## ZnSnO₂ (P4mm, no. 99), at p = 6 GPa
vdW-DF-cx results
remark: doubtful
hole mass (harmonic mean over directions): 0.446 m_e

## InGaPAs (I212121), -0.5% uniaxial strain along [010]
GGA-PBE results
remark: doubtful: the gap is so narrow that the bands may be inverted
hole mass (harmonic mean over directions): 0.051 m_e